[r²SCAN+rVV10//rev-vdW-DF2] the reaction SiH2Cl2* → SiH2Cl* + Cl* on Si-terminated CoSi2(111) (remark: the same calculation in rev-vdW-DF2 missed its lab check): activation energy from the adsorbed reactant = 0.86 eV, ETS relative to the gas-phase reactant = 0.49 eV
[optB88-vdW//rev-vdW-DF2] the reaction H2* → 2 H* on Ru(10-11) (remark: the same calculation in rev-vdW-DF2 missed its lab check; it probably has a faster way to split): activation energy from the adsorbed reactant = 0.05 eV, ETS relative to the gas-phase reactant = -0.42 eV
[optB88-vdW//rev-vdW-DF2] reaction Cu(hfac)(vtms)* → Cu(vtms)* + hfac* on Al-terminated θ-CuAl2(001), hfac: hexafluoroacetylacetonate, vtms: vinyltrimethylsilane, SiC5H12 (remark: the same calculation in rev-vdW-DF2 missed its lab check; the barrier may be too low, as DFT didn't follow the whole path; it probably has a faster way to split): activation energy from the adsorbed reactant = 0.09 eV, ETS relative to the gas-phase reactant = -3.60 eV
[rev-vdW-DF2] CH₂* → CH* + H* on Ir(111) (remark: this method missed its lab check; the saddle is mainly another motion than the bond's breaking): activation energy from the adsorbed reactant = 0.07 eV
[r²SCAN+rVV10//rev-vdW-DF2] reaction cyclo[C(CH3)CH2CH2CHCH]* → MeCpH* + H* on Rh(211), MeCpH: 1-methylcyclopentadiene (remark: the same calculation in rev-vdW-DF2 missed its lab check; the slab's lower magnetic state isn't used): activation energy from the adsorbed reactant = 0.16 eV
[rev-vdW-DF2] SiClCH₃* → SiCH₃* + Cl* on Ni(111) (remark: this method missed its lab check): activation energy from the adsorbed reactant = 0.10 eV
[rev-vdW-DF2] SiHF₂* → SiHF* + F* on Mo(321) (remark: this method missed its lab check): activation energy from the adsorbed reactant = 0.33 eV
[optB88-vdW//rev-vdW-DF2] reaction WH(Cp)* → WH* + (Cp)* on W(110) (remark: the same calculation in rev-vdW-DF2 missed its lab check): activation energy from the adsorbed reactant = 0.72 eV
[RPBE//rev-vdW-DF2] SiCl₂F_ads → SiCl₂_ads + F_ads on silicon-terminated TiSi₂(111) with the C54 structure: activation energy from the adsorbed reactant = 0.37 eV
[rev-vdW-DF2] Mo(NH₂)Br₃(ad) → Mo(NH)Br₃(ad) + H(ad) on β-Mo₂N(001) (Mo/N-terminated) (remark: this method missed its lab check): activation energy from the adsorbed reactant = 1.25 eV
[RPBE//rev-vdW-DF2] reaction TaH2Cp2* → TaH2(Cp)* + (Cp)* on Si-terminated TaSi2(10-12) (remark: the barrier may be far too high, as the path may not begin at the reactant's lowest pose): activation energy from the adsorbed reactant = 1.28 eV
[optB88-vdW//rev-vdW-DF2] the reaction AlClI* → AlCl* + I* on Al/Ir-terminated IrAl(110) (remark: the same calculation in rev-vdW-DF2 missed its lab check; DFT didn't follow the whole path): activation energy from the adsorbed reactant = 0.18 eV